Calculated properties

Task: estimate the a photovoltaic cell's simulation (drift-diffusion, with HSE06's gap and AMSET on r2SCAN's bands) result for chalcopyrite NaPN2 (I-42d, no. 122).
Answer: cell efficiency in sunlight 0 %

Task: estimate the a photovoltaic cell's simulation (drift-diffusion, with HSE06's gap and AMSET on r2SCAN's bands) result for MgCu2GeTe4 (I-42m, no. 121).
Answer: cell efficiency in sunlight 3.49 %, fill factor in sunlight 48 %, short-circuit current per watt in sunlight 453 mA/W and open-circuit voltage in sunlight 0.16 V

Q: What does a photovoltaic cell's simulation (drift-diffusion, with HSE06's gap and AMSET on r2SCAN's bands) give for AsS2 (P21, no. 4)?
A: The cell efficiency in sunlight is 12.0 %, the fill factor in sunlight is 79 %, the short-circuit current per watt in sunlight is 120 mA/W and the open-circuit voltage in sunlight is 1.27 V.

Task: estimate the a photovoltaic cell's simulation (drift-diffusion, with HSE06's gap and AMSET on r2SCAN's bands) result for Ge3Se2S (P3m1, no. 156) (light: sun, lifetime: 1, gap: HSE06, bands: semilocal).
Answer: cell efficiency in sunlight 0.5 %, open-circuit voltage in sunlight 0.04 V, short-circuit current per watt in sunlight 468 mA/W and fill factor in sunlight 30 %

Q: What does a photovoltaic cell's simulation (drift-diffusion, with G0W0's gap and AMSET on r2SCAN's bands) give for ullmannite-type IrSbSe (light: sun, lifetime: 1, gap: G0W0, bands: semilocal)?
A: The cell efficiency in sunlight is 11.2 %, the open-circuit voltage in sunlight is 0.92 V, the short-circuit current per watt in sunlight is 151 mA/W and the fill factor in sunlight is 81 %.